Simulation summary

BaSrAu4 in Immm, (100) surface, 7.1 Å film | DFT-PBEsol | workfunction 3.34 eV
tetragonal cobalt silicide Co8Si in I4/mmm, (110) surface plane, 5.2 Å film | DFT-PBEsol | workfunction 4.91 eV
orthorhombic niobium cobalt germanide NbCoGe in Pnma, (001) surface plane, 10.6 Å film | vdW-DF3-opt2 | workfunction 4.29 eV
trigonal lanthanum yttrium copper silicide LaYCu2Si2 in P-3m1, (11-20) surface plane, 8.3 Å film | DFT-PBEsol (remark: doubtful: the cells may differ in a second way, such as a distortion that only some of them made, so their differences needn't come from the stated change) | workfunction 3.61 eV
hexagonal Mn2Fe5Co intermetallic in P-6m2, (11-20) surface plane, 6.1 Å film | DFT-r2SCAN (remark: doubtful) | workfunction 3.78 eV
A15 tungsten, (110) surface plane, 4.4 Å film | HSE03 | workfunction 4.59 eV; vs expt.: W (Im-3m): work function 5.25 eV ((110) face, clean surface before Cs exposure)
hexagonal Hf3Pd2In3 intermetallic in P-62m, (10-10) surface plane, 12.9 Å film | DFT-r2SCAN | workfunction 4.17 eV
tetragonal Ta5W4Al intermetallic in P4/mmm, (110) surface plane, 6.9 Å film | HSE12s | workfunction 5.00 eV
TiRuFeAl in F-43m, (110) surface, 4.2 Å film | DFT (LDA) | workfunction 4.40 eV
hexagonal MgAg3 intermetallic in P6_3/mmc, (0001) surface plane, 4.7 Å film | BEEF-vdW (remark: doubtful) | workfunction 4.20 eV
Zr2AlSi2 in C2/c, (010) surface, 10.4 Å film | DFT-HSE06 | workfunction 3.75 eV
calcium lanthanum silver germanide Ca2LaAg2Ge2, film with its surfaces parallel to the (11-20) planes, about 11 Å thick (on the ordered crystal's own axes) | DFT-r2SCAN | workfunction 3.25 eV
TiTa2Ru4Al intermetallic, film with its surfaces parallel to the (110) planes, about 9 Å thick, with Ir for the outermost Al | SOGGA | workfunction 4.72 eV
Hf2Ti2Se5Te3 in Pm, sheet, 2 layers | r²SCAN+D3(BJ) | workfunction 5.11 eV
Ba, (0001) film, about 14 Å thick, with Sr for the outermost Ba | DFT-PBEsol | workfunction 2.42 eV
tetragonal lead hafnium ruthenium oxide Pb2HfRuO6 in I4/m, (100) surface plane, 11.3 Å film | TM (remark: doubtful: the cell may not be fully relaxed) | workfunction 4.59 eV
AgCuZn2 in I-4m2, (100) surface, 3.7 Å film | SCAN+rVV10 | workfunction 4.34 eV
UNI, neutral N monovacancy in a sheet, 24-atom cell | DFT-PBEsol (remark: doubtful) | workfunction 3.84 eV
trigonal hafnium vanadium aluminum carbide Hf3VAl2C2 in P3m1, (11-20) surface plane, 4.7 Å film | DFT-PBEsol | workfunction 3.65 eV
zirconium titanium tin sulfide ZrTiSnS6, S-site Br (site 1 of 2) in a sheet, 1 in 24 | TM | workfunction 5.70 eV
CaLa2Zn in P4mm, (110) surface, 12.9 Å film | rev-vdW-DF2 | workfunction 2.92 eV
tetragonal ScZr4Cu intermetallic in P4/mmm, (110) surface plane, 8.9 Å film | DFT-PBEsol | workfunction 3.70 eV
Y3C in Immm, (010) surface, 9.9 Å film | DFT-HSE06 | workfunction 2.61 eV
hexagonal KSrBi intermetallic in P6_3/mmc, (10-10) surface plane, 5.1 Å film | DFT-r2SCAN | workfunction 3.30 eV
Ti3MoIr2 in Cmmm, (100) surface, 4.4 Å film | DFT-r2SCAN | workfunction 4.42 eV
tetragonal YAu2Ga2 intermetallic in P4/nmm, (100) surface plane, 4.3 Å film | DFT-HSE06 (remark: doubtful: the cells may differ in a second way, such as a distortion that only some of them made, so their differences needn't come from the stated change) | workfunction 4.07 eV
Nb5Mn4Ru in P4/mmm, (110) surface, 4.3 Å film | HISS (remark: doubtful) | workfunction 4.25 eV
orthorhombic TiRu3Al2 intermetallic in Cmmm, (010) surface plane, 6.3 Å film | DFT-PBEsol | workfunction 4.75 eV
orthorhombic niobium iron phosphide NbFeP in Pnma, (010) surface plane, 3.6 Å film | DFT (LDA) (remark: doubtful) | workfunction 4.46 eV
tetragonal barium titanium oxide Ba3Ti2O6 in I4/mmm, (101) surface plane, 3.9 Å film | HSEsol | workfunction 2.41 eV
lanthanum yttrium oxide LaYO2, film with its surfaces parallel to the (11-20) planes, about 13 Å thick (on the ordered crystal's own axes), with Lu for the outermost La | DFT-HSE06 | workfunction 2.42 eV
MoCo3Al2 in P4/mmm, (101) surface, 5.2 Å film | DFT-r2SCAN | workfunction 4.08 eV